Task: estimate the DFT-r2SCAN result for SrIrSi in P4/nmm.
Answer: phonon-limited resistivity at 300 K along the best direction in r2SCAN 18.02 μΩ cm, ratio of the highest to the lowest resistivity by direction in r2SCAN 1.59, phonon-limited resistivity at 77 K by Ziman's formula in r2SCAN 4.14 μΩ cm, rise of the phonon-limited resistivity with temperature at 300 K in r2SCAN 0.37 % per K, Drude lifetime of the electrons at 300 K in r2SCAN 16.3 fs and plasma energy in r2SCAN 3.54 eV

Q: What does PBEsol, quasi-harmonic to first order give for cubic LiMoZn₆ in Fm3̄m, cubic?
A: The mean linear thermal expansion at 300 K by PBEsol is 13.7 10⁻⁶/K, the mean linear thermal expansion from 300 to 1000 K by PBEsol is 14.4 10⁻⁶/K, the mean Grüneisen parameter at 300 K by PBEsol is 1.65 and the thermal pressure coefficient at 300 K by PBEsol is 4.60 MPa/K.

Q: What does DFT-r2SCAN give for cubic Rh₂P in Fm3̄m, cubic?
A: The net moment is 0.00 μB/atom.

Q: What does QSGW give for PbAs2O6 in P-31m?
A: The computed band gap is 5.47 eV.